First-principles data

DFT (PBEsol) predicts that Pt5Al (C2/m) has an electronic density of states near the Fermi level (within about 0.4 eV) of 0.775 states/eV per atom. MS-PBEl gives Th3P4-type Np3As4 (I-43d) an electronic density of states near the Fermi level (within about 0.4 eV) of 1.958 states/eV per atom, a spin polarization ratio near the Fermi energy of 87.38 % and a highest spin magnetic moment among all atomic sites of 3.140 Bohr magnetons. Experimentally, it has an ordered moment of 1.74 μB (Th3P4 type, for Np). r2SCAN meta-GGA predicts that a bromine atom occupying a selenium lattice site (BrSe) in Cu2HgSe2SnTe2 (#5) (1 in 8) has an electronic density of states near the Fermi level (within about 0.4 eV) of 0.177 states/eV per atom. optPBE-vdW predicts that a zinc atom occupying a copper lattice site (ZnCu) (site 1 of 3) in Au3Cu5 (#65) (1 in 20) has an electronic density of states near the Fermi level (within about 0.4 eV) of 0.278 states/eV per atom. r2SCAN meta-GGA gives InPdZr6 (#200) an electronic density of states near the Fermi level (within about 0.4 eV) of 1.016 states/eV per atom. HSE06 hybrid DFT gives a neutral nitrogen interstitial defect (N_{i}) in AuBaInZn (#160) (32-atom cell) an electronic density of states near the Fermi level (within about 0.4 eV) of 0.453 states/eV per atom. HSE06 hybrid DFT predicts that a calcium atom occupying a magnesium lattice site (CaMg) in MgMoRh2 (#123) (1 in 8) has an electronic density of states near the Fermi level (within about 0.4 eV) of 0.530 states/eV per atom. EV93 gives Ca4NPd2 (#139) an electronic density of states near the Fermi level (within about 0.4 eV) of 0.434 states/eV per atom. TPSS predicts that Mo2GeSi3 (P4mm) has an electronic density of states near the Fermi level (within about 0.4 eV) of 0.136 states/eV per atom. HSE06 hybrid DFT predicts that a neutral nitrogen interstitial defect (N_{i}) in IrPt2Zr (#123) (32-atom cell) has an electronic density of states near the Fermi level (within about 0.4 eV) of 0.390 states/eV per atom. WC predicts that CaGa4Ti2 (#139) has an electronic density of states near the Fermi level (within about 0.4 eV) of 0.788 states/eV per atom. DFT (PBEsol) gives a chlorine atom occupying a selenium lattice site (Cl_{Se}) (next to 1 Hf and 2 Ti) in a sheet of HfSe8Ti2V (1 in 16) an electronic density of states near the Fermi level (within about 0.4 eV) of 0.427 states/eV per atom, a spin polarization ratio near the Fermi energy of 40.78 %, a cell spin magnetic moment of 3.298 Bohr magnetons and a highest spin magnetic moment among all atomic sites of 1.230 Bohr magnetons.